Computed values

crystal	symmetry	system	method	remark	zero-field splitting D (spin-spin part only) [MHz]	size of the zero-field splitting E (spin-spin part only) [MHz]
C (carbon)	#227	Li at a substitutional site, q = +1, S = 1, approx. C3v	HSE06	such values missed their lab check; may be spin-contaminated; not corrected for spin contamination	6547	0.00